When the solute Si on the (111) surface of Rh (space group Fm-3m) (unreconstructed, with the B step (close-packed, with a triangular microfacet), on the vicinal (332) surface with terraces 12.3 Å wide, one Si per 8.0 Å of step, with Si in place of a top-layer Rh atom in the terrace's middle) is calculated with DFT (PBEsol), the height h above the ideal (unrelaxed) terrace is -0.16 Å and the minimum Si-Rh distance is 2.54 Å.